CeCoSb2 (100) surface in P4/nmm, 6.5 Å film | r2SCAN meta-GGA (remark: doubtful) | work function 3.85 eV
Y2ScAu in Imm2 | PET-OMAD-S (machine-learned potential) | mean atomic volume 24.6 Å3/atom
Ru2B3 in P6_3/mmc, point defect Nb_Ru, 1 in 16 | r2SCAN meta-GGA | length of lattice vector a 2.906 Å | unit-cell parameter c 12.92 Å | average bond length at the dopant site (7 nearest neighbors) 2.259 Å | change in average atomic volume 0.979 %
KRhSe2 in P-3m1 | optB88-vdW | directionally averaged hole effective mass (harmonic mean) 1.373 mₑ